When the etch step *InBr + Br2(g) → *InBr-Br + Br (on 1 As), where Br is shared with In (Br2 splitting its Br-Br bond; once the site has reacted with 1 Br2) on (110)-oriented InAs with a clean surface (periodic surface cell, 1.57 nm² in area) is calculated with r2SCAN+rVV10, the zero-point energy correction to the pre-reaction adsorption energy is 0.02 eV.

When the recoil ejection of Cl from the surface of monolayer MoS₂ with 2.9 Cl per nm² added (outermost Cl atom with 1 Cl-Mo bond to the surface, recoil along the outward surface normal, 1.40 nm² cell, 0 K) is calculated with HSE06 on r2SCAN geometries (remark: not checked against measurements), the rigid dissociation energy for loss of neutral Cl (no atoms relaxed) is 3.02 eV.